* SnRh3B in Pm-3m: r²SCAN modulus of rigidity 78 GPa, Young's modulus 209 GPa
* Cu3Ni2Ba in Cmcm, (100) facet, spin polarization neglected: RPBE E_vac − EF 2.58 eV
* ordered Cd0.25Zn0.75S in P-43m: r2SCAN+rVV10 ρ 4.39 g/cm^3, energy relative to competing phases 17 meV atom⁻¹, energy of cohesion 3.23 eV atom⁻¹
* Ag2BaSiS4 in I222: r2SCAN+rVV10 modulus of rigidity 19 GPa, Young's modulus 51 GPa